Q: What does r2SCAN give for Mg₂ScPd₂ in P3̄m1?
A: The a is 4.512 Å, the lattice constant c is 5.521 Å, the crystallographic density Dx is 5.227 g cm⁻³, the mean nearest-neighbor separation is 2.731 Å and the min. internuclear distance is 2.726 Å.